Simulation summary

| formula | symmetry | case | functional | remark | result |
|---|---|---|---|---|---|
| gaseous Mn(MeCp)2 | - | - | r2SCAN-D4//PBE0-D3(BJ) | a ground state's spin is unsure | energy of the sextet relative to the doublet 34.1 kJ/mol |
| diamond cubic Si | - | pair made of aluminum at a substitutional site and platinum at a substitutional site, charge 0, spin 1/2, about C1 symmetry, nucleus: Si with 4 Si at 2.34 to 2.35 Å, 6.12 Å from the atom with the most spin, mean of 2 alike | r2SCAN on HSE06 geometries | the isotropic part lacks core polarization | isotropic ²⁹Si hyperfine coupling a -24.3 MHz; axial ²⁹Si hyperfine coupling b (A∥ = a + 2b) -4.73 MHz |
| aqueous Si-O scission with NH2O⁻ as the etching species (Si(OH)2F-OSiH3 cluster for SiO2) | - | 3 further explicit waters, etchant at 1 mol/L, associative path | DLPNO-CCSD(T)/CBS//B3LYP-D4 plus ωB97M-V/SMD solvation | this method missed its lab check; the change with temperature is unreliable | log10 of the Eyring rate per bond in s⁻¹ (80 °C, 1 mol/L of etchant) 2.7 |
| Hf filling a single Rh vacancy 0.5 Å beneath the MnP-type RhSi(011) surface with Si termination | - | axes b < a < c | rev-vdW-DF2 | - | height of Hf above the clean surface's top atoms 0.09 Å; displacement of Hf from the lattice site 0.67 Å; distance from Hf to the nearest Si 2.59 Å; distance from Hf to the nearest Rh 2.69 Å; Bader charge of Hf 1.36 e; largest displacement of a host atom 0.26 Å |
| Hf | P6_3/mmc | oxygen interstitial migration, in the slowest direction, nearly isotropic | r2SCAN+rVV10 + harmonic transition-state theory on rescaled r2SCAN geometries and vibrations | the same calculation in r2SCAN missed its lab check on diffusivities | log10 of the diffusivity in m²/s (100 °C) -37.4; log10 of the diffusivity in m²/s (400 °C) -23.5; log10 of the diffusivity in m²/s (800 °C) -17.0; activation energy of diffusion (Arrhenius slope at 400 °C) 2.31 eV; log10 of the diffusion prefactor D0 in m²/s (400 °C) -6.2 |
| m-HfO2 | - | nitrogen-for-oxygen substitution, on the O site with 3 Hf neighbours at a mean 2.08 Å, net spin 1 μB at charge +6 and 0 μB at charge +5, in a metastable form at charge +5 | DFT-HSE06 | it has rearranged away from the named sites; an unsure charge correction; such values missed their lab check | effective phonon energy (charge +6, along the +6/+5 configuration coordinate) 28 meV; relaxation energy (charge +5, from the geometry of charge +6) 1.88 eV; Huang Rhys factor (charge +5, from the geometry of charge +6) 49; effective phonon energy (charge +5, along the +6/+5 configuration coordinate) 35 meV; emission width at 0 K (electron capture at charge +6) 0.61 eV |
| methyl-terminated amorphous SiO2 with residual OH (2.8 Si-CH3 and 1.4 OH per nm²), a model of SiOCH | - | bis(ethylcyclopentadienyl)ruthenium adsorbed on a full inhibitor layer of 1,3-diisopropylimidazol-2-ylidene (bound by IiPr + H* → C9H17N2*; 0.7 per nm²), 1.45 nm² cell | HSE06-D3(BJ)//r2SCAN+rVV10 | not checked against measurements; one patch of a glass that a learned potential made; the slab may have a lower form | molecular adsorption energy (negative if bound) -0.89 eV |
| hydroxyl-terminated alpha-Al2O3 (0001) (15.3 bridging OH per nm²) at a HF coverage of 5.8 per nm² | - | removal of one surface atom as AlF3(g), 1.37 nm² cell | HSE06//r2SCAN+rVV10 | not checked against measurements; a rebuilt layer, which a real surface needn't reach; an upper bound | removal energy (at the easiest site found, with any ligands taken from the surface) 3.89 eV |
| Cu(111) with adsorbed SH and no other surface species or termination layer | - | coverage 1.14 per nm², intact | r2SCAN+rVV10 | - | deformation energy of the surface 0.06 eV; deformation energy of the adsorbate 0.00 eV; interaction energy of the deformed adsorbate and surface -2.97 eV; nonlocal dispersion term of the adsorption energy -0.20 eV; zero-point energy change on adsorption 0.07 eV; highest harmonic wavenumber of the adsorbate 2459 cm-1 |
| bare W(100) | - | one impact of a neutral 8 eV He atom, incident along the normal, on a line that passes 0.19 Å from W 1.5 Å below the top and 0.21 Å from W 4.7 Å below the top, slab at 0 K | r2SCAN molecular dynamics | one trajectory, not a mean | greatest depth of the He (below the host's highest atom, negative above it) 0.22 Å; closest approach of the projectile to any W atom 1.34 Å; greatest recoil energy of any of the slab's W atoms 0.38 eV |
| breakdown of Al(CH3)3 already adsorbed on Al/Sc-terminated Al3Sc(111) into Al(CH3)2* and CH3* | - | - | rev-vdW-DF2 | this method missed its lab check | activation barrier from the adsorbed reactant 0.21 eV; energy of the transition state relative to the gas-phase reactant -0.86 eV |
| the gas-phase dissociative ionization e⁻ + Hf(tBu)Cl3 → Hf(tBu)Cl2 + Cl⁺ + 2 e⁻ | - | - | PBE0-D3(BJ)//ωB97X-D3(BJ) | not checked against measurements | thermochemical threshold energy at 0 K 18.31 eV |
| clean (0001) facet of Ru | - | reaction Ru(dmbd)(CO)3 → C9H9O3Ru* + H* (by C-H scission; Ru(dmbd)(CO)3 = tricarbonyl(2,3-dimethylbutadiene)ruthenium) at a full inhibitor layer of acetylacetone (enol) (bound by Hacac → C5H7O2* + ½ H2; 2.5 per nm²), less one molecule per cell,, 1.57 nm² cell | optB88-vdW//r2SCAN+rVV10 | not checked against measurements; the inhibitors move aside, over an unknown barrier | transition-state energy (relative to the separated reactants) -0.48 eV; activation barrier (from the adsorbed state) 0.42 eV; shift of the transition-state energy by the inhibitor (inhibited less uninhibited surface, each at its best site) 2.39 eV; reaction energy (from the separated reactants to the adsorbed products) -1.22 eV |
| coherent periodic TiO2/SiO2 multilayer in the anatase structure with (100)-oriented layers | - | 1 and 1 cation planes in turn, stress-free, space group P21/m, the ideal anatase cell's axes, single domain at 0 K and fixed strain | DFT-PBEsol | the same calculation in r2SCAN+rVV10 missed its lab check | permittivity between fields of ±1 MV/cm (normal to the layers) 15.3; polarization induced by 1 MV/cm (normal to the layers) 1.26 μC/cm²; energy density stored at 1 MV/cm (normal to the layers) 0.63 J/cm³ |
| gas-phase reaction Co(MeCp)2 → Co(MeCp) + MeCp | - | - | a collision-limit estimate on ωB97M-V//PBE0-D3(BJ) | not checked against measurements; unsure, as CCSD(T) disagrees; a ground state's spin is unsure | log10 of an upper bound on the high-pressure rate constant in s⁻¹ (200 °C) -17.7; log10 of an upper bound on the high-pressure rate constant in s⁻¹ (300 °C) -11.0; log10 of an upper bound on the high-pressure rate constant in s⁻¹ (400 °C) -6.3 |
| Al0.83Sc0.17N in the NaCl (B1) structure containing 2.08% lutetium on the metal sites | - | stress-free, one quasi-random Al39Sc8LuN48 cell | r2SCAN+rVV10 | - | effective coordination number of N 5.8; mean bond length of N 2.064 Å |
| gaseous PtO | - | name: platinum monoxide | ωB97X-D3(BJ) | - | Pt-O distance 1.723 Å |
| ordered Hf0.5Zr0.5O2 | Pc | pair made of an oxygen interstitial and an oxygen interstitial, polar orthorhombic phase, Hf and Zr in alternate (001) planes, charge +2, on the O site with 2 Hf at 2.04 to 2.13 Å and 1 Zr at 2.17 Å and the O site with 2 Zr at 2.04 to 2.16 Å and 1 Hf at 2.13 Å | DFT-r2SCAN | such values missed their lab check | initial-state O 1s binding-energy shift from the perfect crystal (one atom 1.3 Å from the defect's centre) 2.60 eV; initial-state O 1s binding-energy shift from the perfect crystal (one atom 1.5 Å from the defect's centre) 2.95 eV; initial-state O 1s binding-energy shift from the perfect crystal (one atom 1.8 Å from the defect's centre) 2.61 eV; initial-state O 1s binding-energy shift from the perfect crystal (one atom 2.5 Å from the defect's centre) 0.43 eV; initial-state O 1s binding-energy shift from the perfect crystal (one atom 2.7 Å from the defect's centre, the lower in value of 2 sorts there) 0.21 eV; initial-state O 1s binding-energy shift from the perfect crystal (one atom 2.7 Å from the defect's centre, the higher in value of 2 sorts there) 3.21 eV |
| Nb1 Rh3 | P6_3/mmc | - | r2SCAN + Boltzmann transport with electron-phonon scattering | this method missed its lab check on Hall coefficients for a constant mean free path | ordinary weak-field Hall coefficient at 295 K (negative if electron-like) (field along a) 2.94 ×10⁻¹⁰ m³/C; ordinary weak-field Hall coefficient at 295 K (negative if electron-like) (field along c) 5.79 ×10⁻¹⁰ m³/C; ordinary weak-field Hall coefficient at 295 K (negative if electron-like) (averaged over directions) 3.89 ×10⁻¹⁰ m³/C; phonon-limited Hall mobility at 295 K (from the means over directions) 36 cm²/(V s) |
| amorphous 2:1:2 indium-gallium-zinc oxide | - | O atom (bonded to 1 In, 1 Ga and 1 Zn; 3.71 Å from the defect) at an O vacancy (charge 0; the missing O was bonded to 3 In; nearest metals In at 1.8 Å, In at 1.9 Å, In at 2.5 Å, In at 3.2 Å and Zn at 3.5 Å) | DFT-r2SCAN | not checked against measurements; a learned potential made the glass; with the core hole its sign may differ | initial-state O 1s binding-energy shift (relative to its element's mean in the defect-free film) 0.38 eV; initial-state O 1s binding-energy shift (relative to the same atom without the defect) -0.02 eV |
| amorphous InGaZnO4 cooled from the melt at 270 K/ps | - | Zn atom (bonded to 4 O; 2.81 Å from the defect) at an O vacancy holding one H (charge +1; as H on metal; the missing O was bonded to 2 In and 2 Zn; nearest metals In at 1.9 Å, In at 2.4 Å, Zn at 2.8 Å, Zn at 2.8 Å and Zn at 3.0 Å) | LAK on r2SCAN geometries | such values missed their lab check; a learned potential made the glass | quadrupole coupling C_Q of ⁶⁷Zn 19.3 MHz |
| Ga | Cmcm | r2SCAN structure, axes a < c < b | r2SCAN + Boltzmann transport with a constant mean free path | this method missed its lab check; the lattice has imaginary phonons at 295 K in one or more functionals; the mean Hall coefficient's sign depends on the scattering that is assumed; the bands' parts of the mean Hall coefficient nearly cancel, so unequal scattering could change even its sign | ordinary weak-field Hall coefficient at 295 K (negative if electron-like) (field along a) 0.046 ×10⁻¹⁰ m³/C; ordinary weak-field Hall coefficient at 295 K (negative if electron-like) (field along b) 0.200 ×10⁻¹⁰ m³/C; ordinary weak-field Hall coefficient at 295 K (negative if electron-like) (field along c) -0.347 ×10⁻¹⁰ m³/C; ordinary weak-field Hall coefficient at 295 K (negative if electron-like) (averaged over directions) -0.034 ×10⁻¹⁰ m³/C |
| reaction Ir(C2H4)2(acac)(g) → Ir(s) + 17/4 C(s) + CO2(g) + 15/4 CH4(g) | - | acac: acetylacetonate | r2SCAN+rVV10//rev-vdW-DF2 | this method missed its lab check, putting depositions too far uphill | electronic reaction energy -4.37 eV; reaction free energy with each gas at 1 bar (200 °C) -6.84 eV; reaction free energy with each gas at 1 bar (300 °C) -7.31 eV; reaction free energy with each gas at 1 bar (400 °C) -7.76 eV |
| 1H-WS2 monolayer, free-standing, with one top-side S point vacancy and one V atom | - | - | RPBE on r2SCAN+rVV10 geometries | not checked against measurements; from below, a trap on the path costs more to leave | barrier to pass through the sheet from where it lands (from above) 4.41 eV; barrier to pass through the sheet from where it lands (from below) 2.81 eV |